Computed values

the acid hydrolysis reaction of SiF₃-OTi(OH)₃ with H₃O⁺ (aqueous Si–O cleavage, Ti silicate cluster model) (3 further explicit waters, etchant at 1 mol/L, associative path) was studied in B3LYP-D4/C-PCM (remark: this method missed its lab check; the metal has fewer neighbors than in many solids, so may react far more easily than its film; the metal may hold too few waters; forms with a further bridge, which can be much lower, were left out), where its Gibbs free energy increase at 25 °C between the two points that define the ωB97M-V barrier equals 41.1 kJ/mol.
Within TASK on r2SCAN geometries, Zn-doped Si₃Ge (P-4m2, 6.25% of Ge sites substituted, 7.5×10²⁰ cm⁻³) (ordered alloy, periodic array of neutral dopants, at the undoped r2SCAN lattice, no spin-orbit coupling) (remark: not checked against measurements) is found to have a number of free holes per dopant atom of 2.
polar orthorhombic Hf₀.₅Zr₀.₅O₂ (space group 29) with cation-site Be at 3.12% and compensating O vacancies on 1.56% of the O sublattice ((111) film at 0% biaxial strain, one quasi-random Zr16Hf15BeO63 cell, uniform polarization reversal through the tetragonal structure) was studied in LDA (remark: the same calculation in r2SCAN+rVV10 missed its lab check; the tetragonal structure is distorted; real films switch at far lower fields), where its E_c,int from the path's maximum slope, forward direction equals 11.5 MV/cm and its E_c (intrinsic, max. path slope, backward) equals 9.8 MV/cm.
Within r2SCAN-D4//ωB97X-D3(BJ), the gas-phase dissociative electron attachment e⁻ + La(NEtMe)2(OH) → La(NEtMe)2 + OH⁻ (remark: not checked against measurements) is found to have a reaction threshold energy from thermochemistry at 0 K of 3.48 eV.
Within ωB97M-V//ωB97X-D3(BJ), the gas-phase dissociative electron attachment e⁻ + CrCpF → CrCp + F⁻ (remark: not checked against measurements) is found to have a reaction threshold energy from thermochemistry at 0 K of 2.34 eV.
Within r2SCAN molecular dynamics, one impact of a neutral 25 eV Ar atom on isolated graphene monolayer (incident along the normal, on a line that passes 0.76 Å from C at the top and 0.86 Å from C at the top, slab at 0 K, depths below the host's highest atom, negative above it) (remark: one trajectory, not a mean) is found to have an instantaneous separation r between the projectile and its nearest neighbour at 74.2 fs of 3.13 Å and an instantaneous separation r between the projectile and its nearest neighbour at 99.3 fs of 3.50 Å.
Within PBE0-D3(BJ)//ωB97X-D3(BJ), the reaction of ScBr₃ with PH₃ to form Sc(PH₂)Br₂ and HBr in the gas phase (remark: the same calculation in ωB97M-V missed its lab check on transition metals' reaction enthalpies) is found to have an enthalpy change from reactants to products at 298 K of 151.8 kJ/mol.
Within DD-PBE0 on HSE06 geometries, the F_O–Sc_Mg center in MgO (magnesium oxide) (space group Fm3̄m) (charge +1, spin 1/2, about C2v symmetry, nucleus: F with 5 Mg at 2.08 to 2.24 Å and 1 Sc at 2.26 Å, part of the defect, 2.26 Å from the atom with the most spin) is found to have an isotropic ¹⁹F hyperfine coupling constant of 8.32 MHz, an anisotropic ¹⁹F hyperfine constant b (A∥ = a + 2b) of 30.3 MHz and an integrated spin magnetization in the atom's Voronoi volume of 0.041 electrons.
An O atom (bonded to 1 In, 1 Ga and 2 Zn; 2.74 Å from the defect) at interstitial H (charge -1; as H on metal; nearest metals Ga at 1.7 Å, Zn at 1.7 Å, Zn at 2.7 Å, Ga at 3.3 Å and Ga at 3.3 Å) in InGaZnO₄ (amorphous) was studied in LAK on r2SCAN geometries (remark: such values missed their lab check; a learned potential made the glass; usually not the lowest form at this charge; includes a lasting rearrangement of the glass), where its C_Q (e²qQ/h) of ¹⁷O equals 1.14 MHz.
Within r²SCAN, an O atom (bonded to 3 In; 3.19 Å from the defect) at interstitial H (charge -1; as a hydroxyl; nearest metals Zn at 2.3 Å, Zn at 2.5 Å, In at 2.8 Å, Zn at 3.3 Å and In at 3.3 Å) in amorphous ternary oxide containing indium and zinc in a mole ratio of 1 to 1 (remark: not checked against measurements; a learned potential made the glass; it may ionize in a larger cell; metals trap two of the electrons, and in HSE06 such forms are almost never as stable as charge +1; without the cell's charged background, about 0.2 eV higher per unit of positive charge; with the core hole its sign may differ) is found to have an initial-state contribution to the O 1s binding energy shift from the average over O atoms in the defect-free film of -0.18 eV and an O 1s binding energy shift in the initial-state approximation, relative to the same atom without the defect of -0.19 eV.
A Si atom (bonded to 3 Si at 2.37 to 2.38 Å; 0.0 Å from the defect's centre; 1.2 Å into the Si from the interface) at a Si dangling bond (backed by three Si, a centre of the Pb family) (charge -1; 1.2 Å into the Si from the interface) in a stack of SiO₂/Si(111) (model 2) was studied in HSE06 ΔSCF (remark: atoms' shifts narrowly missed their lab check; one small model of the interface; the frozen core made Si's shifts 12% too large in test molecules), where its Si 2p XPS chemical shift from the mean binding energy inside the defect-free silicon equals -1.41 eV.
Within TASK on r2SCAN geometries, GaSb (space group F-43m) doped with 5.5×10²⁰ cm⁻³ Ge occupying 3.12% of the Sb sublattice (periodic array of neutral dopants, at the undoped r2SCAN+rVV10 lattice, no spin-orbit coupling) (remark: not checked against measurements) is found to have a number of free holes per dopant atom of 1.